DFT results

[HSEsol] lanthanum yttrium copper telluride LaYCu2Te4 in C2/m: cell volume per atom = 27.6 Å³ per atom
[r2SCAN] KBa2Ag6 intermetallic in P6/mmm: K0 = 33 GPa
[r2SCAN+U] FeScO2(OH)2 in Cc: formation energy from the elements = -2.16 eV per atom
[r2SCAN] osmium iridium boride OsIrB2 in P-6m2: formation energy from the elements = -0.23 eV per atom